* trigonal Ga₅InP₆ (space group P3m1): DFT-PBEsol mh* (harmonic average over directions) 0.304 m_0, Voigt–Reuss–Hill shear modulus 47.20 GPa, aggregate Young's modulus Y (VRH) 118.4 GPa, elastic stiffness coefficient c11 147.8 GPa, elastic stiffness coefficient c12 51.31 GPa
* rhombohedral Ag₃K₃Sb₂ (space group R3̄m): r2SCAN+SOC mh* (harmonic average over directions) 0.586 m_0
* monoclinic InSiTe₃ (space group C2/m): DFT (LDA) mh* (harmonic average over directions) 0.373 m_0
* RbBTiO4 (space group F-43m): TASK (remark: doubtful) mh* (harmonic average over directions) 1.617 m_0